First-principles data

r²SCAN+rVV10 predicts that the reaction [C6H5N]H* + Hf(NMe2)4 → [C6H5N]Hf(NMe2)3* + HNMe2 (Hf(NMe2)4 = tetrakis(dimethylamido)hafnium) at a full inhibitor layer of aniline (bound by aniline → C6H6N* + H*; 1.7 per nm²), less one molecule per cell, on HfO2 (amorphous, bare surface) (1.19 nm² cell) (remark: not checked against measurements; one patch of a glass that a learned potential made; the reference layer relaxed to a lower form) has a TS energy relative to separated reactants of -1.92 eV, an activation barrier relative to the adsorbed state of 1.30 eV, a ΔE_rxn (separated reactants → adsorbed products) of -2.79 eV and an overall reaction energy, separated reactants to separated products of -2.05 eV. rev-vdW-DF2//r²SCAN+rVV10 gives the reaction Ru(PhEt)(Et-chd) → Ru(PhEt)* + Et-chd (with further changes of bonds; Ru(PhEt)(Et-chd) = (1-ethyl-1,4-cyclohexadiene)(ethylbenzene)ruthenium) on TiN(111) terminated by a full O overlayer where the next N plane would sit, with one H per three O (0.93 nm² cell) (remark: r2SCAN+rVV10 missed its lab check on barriers; from a constrained structure, not a true saddle) a TS energy relative to separated reactants of 0.12 eV. r²SCAN+rVV10 predicts that the reaction [C6H5N]H* + AlH3(NMe3) → [C6H5N]AlH2(NMe3)* + H2 (AlH3(NMe3) = trihydrido(trimethylamine)aluminium) at a full inhibitor layer of aniline (bound by aniline → C6H6N* + ½ H2; 5.4 per nm²) on bare Cu(111) (1.48 nm² cell) (remark: not checked against measurements; from a constrained structure, not a true saddle) has a TS energy relative to separated reactants of 3.97 eV and an activation barrier relative to the adsorbed state of 4.26 eV. r²SCAN+rVV10 gives the reaction [C4H9Si]H* + Hf(NMe2)4 → [C4H9Si]Hf(NMe2)3* + HNMe2 (Hf(NMe2)4 = tetrakis(dimethylamido)hafnium) at a full inhibitor layer of butylsilane (bound by SiH3(nBu) → SiC4H10* + H2; 6.3 per nm²), less one molecule per cell, on clean Ru(0001) surface (1.57 nm² cell) (remark: not checked against measurements; from a constrained structure, not a true saddle; the reference layer relaxed to a lower form) a TS energy relative to separated reactants of 7.30 eV and an activation barrier relative to the adsorbed state of 7.92 eV. rev-vdW-DF2//r²SCAN+rVV10 gives the reaction [C4H9S]* + MoOF4 → F* + [C4H9S]MoOF3* at a full inhibitor layer of butanethiol (bound by BuSH → C4H9S* + ½ H2; 6.1 per nm²) on bare W(110) (1.48 nm² cell) (remark: not checked against measurements; from a constrained structure, not a true saddle; the top may be a constrained point on the way into the layer) a TS energy relative to separated reactants of 1.22 eV. HSE06-D3(BJ)//r²SCAN+rVV10 predicts that the reaction O-H* + MoCl5 → O-MoCl4* + HCl at a full inhibitor layer of (dimethylamino)trimethylsilane (bound by SiMe3(NMe2) + H* → SiC3H9* + C2H7N; 2.5 per nm²), less one molecule per cell, on α-cristobalite SiO2(101) with 4.9 single silanols per nm² (1.63 nm² cell) (remark: not checked against measurements; an unconfirmed saddle) has a TS energy relative to separated reactants of -0.27 eV, an activation barrier relative to the adsorbed state of 0.64 eV and a transition-state destabilization by the inhibitor (positive if raised), inhibited minus uninhibited surface at their respective best sites of 0.80 eV.